Computed values

compound, case, functional, remark, result
amorphous Al2O3 with 7.2 OH per nm², "O atom (bonded to C and Hf, and to Al of the surface) of intact adsorbed Hf(OtBu)4, coverage 0.45 per nm²", r²SCAN+rVV10, "one small patch, and a learned potential made the glass; the surface is metastable, as it has a lower form; partly dissociated, with a bond stretched by over 18%; a bond of the surface opens", O-C bond distance 1.45 Å; O-Hf bond distance 2.33 Å; O–Al bond length to the surface 1.83 Å; z − z(top heavy atom of the adsorbate-free surface) 0.1 Å
bare β-Si3N4(10-10), "O atom (in C2H3O2; bonded to C, and to Si of the surface; one of 2 alike) of reacted acetic acid (split into C2H3O2 (on Si) and H (on N)), coverage 0.76 per nm²", r²SCAN+rVV10, other products may be lower, O-C bond distance 1.28 Å; O–Si bond length to the surface 1.77 Å; z − z(top heavy atom of the adsorbate-free surface) 2.0 Å
adsorbate-free Ru(0001), "O atom (bonded to C and Si, and to Ru of the surface; one of 2 alike) of intact adsorbed (3-aminopropyl)triethoxysilane, areal coverage of 0.63 per square nanometer", r²SCAN+rVV10, -, O-C bond distance 1.46 Å; O-Si bond distance 1.65 Å; O–Ru bond length to the surface 2.32 Å; z − z(top heavy atom of the adsorbate-free surface) 2.4 Å
diamond (C), "complex of substitutional Ge and substitutional O, C1-symmetric defect with net charge -1", HSE06 at r²SCAN's lattice, -, d(O–C) at the defect 1.300 Å